Calculated properties

| Compound | Symmetry | Theory | Result |
|---|---|---|---|
| Ti(N3)Cl3 | P-1 | r2SCAN+rVV10 | mean Bader basin volume V_Bader of Ti 8.2 Å³; mean Bader basin volume V_Bader of N 13.3 Å³; mean Bader basin volume V_Bader of Cl 29.6 Å³ |
| AuSbTe | C2/c | r2SCAN+rVV10 | mean Bader basin volume V_Bader of Au 24.6 Å³; mean Bader basin volume V_Bader of Sb 26.1 Å³; mean Bader basin volume V_Bader of Te 30.9 Å³ |
| VCoB | Pmma | r2SCAN meta-GGA | mean Bader basin volume V_Bader of V 8.6 Å³; mean Bader basin volume V_Bader of Co 10.9 Å³; mean Bader basin volume V_Bader of B 8.8 Å³ |
| RbHfTiN3 | Cmcm | r2SCAN meta-GGA | mean Bader basin volume V_Bader of Rb 20.5 Å³; mean Bader basin volume V_Bader of Hf 11.5 Å³; mean Bader basin volume V_Bader of Ti 8.2 Å³; mean Bader basin volume V_Bader of N 15.3 Å³ |